DFT results

| formula | symmetry | system | theory | formation energy [eV/atom] |
|---|---|---|---|---|
| LiLaSn2 | Cmcm | NSP calculation | r²SCAN | -0.7 |